crystal, space group, theory, mean density of states in a window of roughly ±0.2 eV centred on EF [states/eV per atom]
TaNb, "P4/nmm, #129", DFT-PBE, 1.479